| crystal | symmetry | case | method | work function [eV] | experiment |
|---|---|---|---|---|---|
| Mn2AlO6 | Cmmm | (010) surface | DFT (r2SCAN) | 7.06 | - |
| LaTh (110) surface | P4/mmm, tetragonal | - | DFT (r2SCAN) | 2.98 | - |
| MnAl2Si (10-12) surface | P63/mmc, hexagonal | - | DFT (r2SCAN) | 4.23 | - |
| V3O (20-1) surface | C2/m, monoclinic | - | DFT-PBEsol | 3.71 | - |
| TmHfN2 | P63/mmc | (10-12) surface | DFT (r2SCAN) | 3.54 | - |
| Ti3Mo2Tc2 (107) surface | I4/mmm, tetragonal | - | DFT (r2SCAN) | 4.60 | - |
| Nb2GaN (010) surface | Cmcm, orthorhombic | - | DFT (r2SCAN) | 4.81 | - |
| MnAl (111) surface | Pmma, orthorhombic | - | DFT (r2SCAN) | 4.44 | - |
| C40 TaSi2 | P6422 | (22-43) surface | DFT (r2SCAN) | 4.47 | TaSi2 (P6222): work function 4.71 eV (298 K) |
| PrAl3C3 (0001) surface | P-6m2, hexagonal | - | DFT (r2SCAN) | 2.03 | - |
| NiPd2Te2 (001) surface | C2, monoclinic | spin-paired calculation | DFT (r2SCAN) | 4.68 | - |
| ScAg2In | Fm-3m | (110) surface | DFT (r2SCAN) | 4.15 | - |
| Lu3Pd4 (11-20) surface | R-3, rhombohedral | - | r²SCAN+rVV10 | 4.05 | - |
| Sc2AgGa (111) surface | Fm-3m, cubic | - | DFT (r2SCAN) | 3.24 | - |
| LaCu3As2 (01-11) surface | P-3m1, trigonal | - | DFT (r2SCAN) | 3.75 | - |
| NiAs-type MoN | P63/mmc | (20-21) surface | DFT (r2SCAN) | 4.19 | MoN (phase not stated): work function 5.33 eV (capacitor top electrode material) |
| NbCu2Au15In2 (10-1) surface | C2/m, monoclinic | - | DFT (r2SCAN) | 4.62 | - |
| LiTa2B6 (10-11) surface | P6/mmm, hexagonal | - | DFT (r2SCAN) | 4.39 | - |
| RuIr2Zn9 | P-3m1 | (10-10) surface | DFT (r2SCAN) | 4.44 | - |
| SmNi4Si (041) surface | Cmmm, orthorhombic | spin-paired calculation | DFT (r2SCAN) | 3.84 | - |
| CaScO2 (10-14) surface | R-3m, rhombohedral | - | DFT (r2SCAN) | 3.10 | - |
| Ta4PtZn2 (20-21) surface | P6222, hexagonal | - | DFT (r2SCAN) | 4.32 | - |
| MgSiB2 | P42/mmc | (112) surface | DFT (r2SCAN) | 4.18 | - |
| Zr3SiN | Cmcm | (130) surface | DFT (r2SCAN) | 3.76 | - |
| Pd4PtIn2Al (100) surface | Pbam, orthorhombic | - | r²SCAN+rVV10 | 4.49 | - |
| BaPtGa | P-6m2 | (11-22) surface | DFT (r2SCAN) | 2.78 | - |
| ordered Na0.875Li0.125 (112) surface | P4/mmm, tetragonal | - | DFT (r2SCAN) | 2.89 | - |
| Co2SiP (010) surface | C2/m, monoclinic | spin-paired calculation | DFT (r2SCAN) | 5.16 | - |
| Sr2Ni3 (0001) surface | R-3m, rhombohedral | - | DFT (r2SCAN) | 2.96 | - |
| Ti4AlSnB3N (0001) surface | P-6m2, hexagonal | - | DFT (r2SCAN) | 4.81 | - |
| Mn2Os3Si (100) surface | Cmcm, orthorhombic | - | DFT (r2SCAN) | 4.87 | - |
| TiTaB3 | Cmcm | (010) surface | DFT (r2SCAN) | 4.41 | - |